Computed values

| formula | space group | case | method | remark | result | experimental value |
|---|---|---|---|---|---|---|
| cubic Fe2TiAl(111) surface | Fm-3m | - | r2SCAN meta-GGA | - | surface energy 2.34 J/m^2 | - |
| orthorhombic V3SiC | Cmcm | cadmium dissolved at low concentration | r2SCAN meta-GGA | - | Cd solution enthalpy 1.65 eV; dissolution energy of cadmium at saturation 1.65 eV; volume change per Cd solute atom 7.9 Å3 | - |
| Sr2ScGaO5 | Ima2 | - | HSE06 hybrid DFT | - | calculated min. direct gap 4.51 eV | - |
| monoclinic Ca2Ti3O8 | C2/m | - | HSEsol | - | calculated min. direct gap 4.69 eV; density ρ 3.76 g cm⁻³; formation energy with respect to competing phases 2 meV per atom | - |
| triclinic La13Ga2(1-21) surface | P-1 | - | r2SCAN meta-GGA | - | surface energy 0.74 J/m^2 | - |
| SrO3 | Aea2 | - | r2SCAN meta-GGA | - | magnetic moment per atom 0.00 μB per atom | - |
| orthorhombic Mg3V2O8 | Cmce | Sn incorporated on the vanadium sublattice (Sn_{V}) | the study of a defect in DD-RSH-CAM (with r2SCAN's lattice and size correction) | - | DD-RSH-CAM donor ionization energy 4.85 eV; DD-RSH-CAM acceptor ionisation energy of the defect, measured from the valence band edge 2.93 eV; distance of the deepest charge transition level from the closer band edge, calculated with DD-RSH-CAM 2.93 eV | - |
| trigonal Li2SiF6 | P321 | - | r2SCAN+rVV10 | - | E_f -3.42 eV atom⁻¹ | formation enthalpy -704.4 kcal/mol (298 K) |
| cubic perovskite PbZrO3 | - | - | derived from a search for surface states (r2SCAN) | a learned potential puts a cut that couldn't be used 0.29 J/m² lower; the crystal distorts in a learned potential | fraction of the bulk semilocal band gap retained at the surface 80 % | - |
| chalcopyrite CdSiSb2(110) surface | - | - | r2SCAN+rVV10 | - | ionization potential 4.93 eV | - |
| tetragonal MnNi15Zn4 | P4/mmm | F interstitial (F_{i}) | r2SCAN meta-GGA | - | E_bind (single F interstitial) -0.35 eV; lattice volume expansion due to a single fluorine interstitial 15.5 Å3; change in total cell magnetisation on addition of one fluorine atom 0.87 μB | - |
| orthorhombic Co2AlB2 | Cmmm | - | r2SCAN meta-GGA | - | magnetic moment per atom 0.00 μB per atom | - |
| orthorhombic Pd3Sn2P | Cmc21 | - | r2SCAN, harmonic | - | min. optical phonon freq. at Γ (DFT-r2SCAN, neg. if imag.) 30 cm-1; highest optical phonon frequency at the Gamma point calculated with r2SCAN without LO/TO splitting 314 cm-1; r2SCAN frequency of the softest cell-doubling mode (imaginary shown as negative) 38 cm-1; frequency of the leading phonon instability in r²SCAN (negative, 0 if no mode is unstable) 0 cm-1; upper limit of the r2SCAN phonon spectrum 314 cm-1; ⟨ωph⟩ (r2SCAN) 144 cm-1 | - |
| tetragonal ZnBeSi2N4 | I-4 | - | r2SCAN meta-GGA | - | density ρ 4.17 g cm⁻³; formation energy with respect to competing phases 51 meV per atom; energy of cohesion 5.34 eV atom⁻¹ | - |
| La3PtSn | Pnma | - | r2SCAN+rVV10, harmonic | - | min. optical phonon freq. at Γ (DFT-r2SCAN, neg. if imag.) 32 cm-1; highest optical phonon frequency at the Gamma point calculated with r2SCAN without LO/TO splitting 141 cm-1; r2SCAN frequency of the softest cell-doubling mode (imaginary shown as negative) 19 cm-1; frequency of the leading phonon instability in r²SCAN (negative, 0 if no mode is unstable) 0 cm-1; upper limit of the r2SCAN phonon spectrum 141 cm-1; ⟨ωph⟩ (r2SCAN) 90 cm-1 | - |
| tetragonal Pd2Ag2Al | I4/mmm | - | r2SCAN meta-GGA | - | density ρ 9.76 g cm⁻³; formation energy with respect to competing phases -1 meV per atom; energy of cohesion 4.00 eV atom⁻¹; total DOS at the Fermi energy 0.23 per eV per atom | - |
| Ru5Ir4 | R-3m | (0001) surface | r2SCAN meta-GGA | - | surface energy 2.22 J/m^2 | - |
| orthorhombic ScZr2N3(105) surface | Immm | - | r2SCAN+rVV10 | - | surface energy 2.25 J/m^2 | - |
| cubic Fe9Co7 | Pm-3m | H interstitial (H_{i}) | r2SCAN meta-GGA | - | E_bind (single H interstitial) -0.64 eV; lattice volume expansion due to a single hydrogen interstitial 4.1 Å3 | - |
| tetragonal Ga2BiP | I-42d | Mg interstitial (Mg_{i}) | r2SCAN+rVV10 | with one Ga atom pushed out of its site, with the framework broken | E_bind (single Mg interstitial) -1.32 eV | - |
| CaPt3O6 | Cmmm | - | r2SCAN+rVV10 | - | E_f -1.28 eV atom⁻¹ | - |
| rhombohedral ZnHfO3 | R-3c | - | HSE06 hybrid DFT | - | calculated min. direct gap 5.28 eV; calculated band gap with SOC 5.24 eV | - |
| tetragonal Nb4GaB(310) surface | P4/mcc | - | r2SCAN meta-GGA | - | surface energy 2.70 J/m^2 | - |
| MgHgTe2 | I-42d | - | HSE06 hybrid DFT | - | calculated min. direct gap 1.56 eV; calculated band gap with SOC 1.27 eV | - |
| rhombohedral MgHgSeS | R3m | He interstitial (He_{i}) | r2SCAN meta-GGA | - | E_bind (single He interstitial) -0.47 eV; lattice volume expansion due to a single helium interstitial 3.5 Å3; change in total cell magnetisation on addition of one helium atom 0.00 μB | - |
| rhombohedral ordered Cd0.75Zn0.25Te | R3m | - | r2SCAN+rVV10 | - | magnetic moment per atom 0.00 μB per atom | - |
| triclinic SrGe7P10 | P1 | - | GGA-PBEsol | - | calculated band gap 0.40 eV | - |
| tetragonal Rb2CaF4 | I4/mmm | - | r2SCAN+rVV10 | - | magnetic moment per atom 0.00 μB per atom | - |
| monoclinic LiSr8Mn15Sb16 | Cm | - | r2SCAN+rVV10 | - | bulk modulus 45 GPa | - |
| K2GeTe4 | P21/c | - | r2SCAN meta-GGA | - | bulk modulus 12 GPa | - |
| Mg2CdSeS2 | Cmc21 | - | derived from HSE06, and from the study of doping limits (r2SCAN+rVV10, against HSE06's band edges) | - | energy difference between the n-type and p-type doping limits 3.39 eV | - |
| hexagonal CaGe3O4 | P-62c | - | HSE06 hybrid DFT | - | calculated min. direct gap 3.07 eV; calculated band gap with SOC 3.07 eV | - |